InScTi2Ag2 (space group I4mm, no. 107) / optB88-vdW (remark: doubtful: it includes the strain energy of another functional's geometry) / alloy formation enthalpy from the P4/mmm parent compounds InSc3Ag2 and InTi3Ag2 36.15 meV/atom